stack of HfO2 (monoclinic, (010) orientation) between TiN(001) electrodes with its oxygen content raised by 3.7 atoms/nm², added Si atom (bonded to 4 O at 1.61 to 1.69 Å; 3.6 Å into the monoclinic HfO2(010) from the electrode's outer plane) at Si on Hf's site (3.6 Å into the monoclinic HfO2(010) from the electrode's outer plane) in a stack / r2SCAN ΔSCF (remark: atoms' shifts narrowly missed their lab check; one small model of the interface; includes a wider rearrangement of the stack; the oxide's binding energies are probably too high) / Si 2p BE (vs. EF, calibrated to one measured line): 103.00 eV